DFT results

We ran transition-state theory on optB88-vdW//r2SCAN+rVV10 on tetrakis(ethylmethylamido)hafnium adsorbed on a full inhibitor layer of butylphosphonic acid (bound by BuPO3H2 + OH* → PC4H10O3* + H2O; 3.4 per nm²), less one molecule per cell, on amorphous SiO$_{2}$ with 4.1×10¹⁴ OH/cm² (supercell area of 1.45 nm²) (remark: not checked against measurements; one patch of a glass that a learned potential made; the slab has a lower form; with estimated vibrations) and found that its Arrhenius activation energy of molecular desorption at 250 °C is 2.01 eV, its log10 of the rate constant for non-dissociative desorption in s⁻¹ at 150 °C is 0.9, its log10 of the rate constant for non-dissociative desorption in s⁻¹ at 250 °C is 5.5 and its log10 of the rate constant for non-dissociative desorption in s⁻¹ at 350 °C is 8.6.